Calculated properties

[r2SCAN] ZrMnSi2 (No. 71): net spin moment = 0.0 μB/atom
[HSE06] Gd3CuO6 (No. 2), temperature: 300: four-phonon scattering fraction for heat-carrying phonons at 300 K (BTE, HSE06) = 14.0 %, Λ at κ_cum/κL = 0.5 (HSE06 phonon BTE, 300 K) = 19.7 nm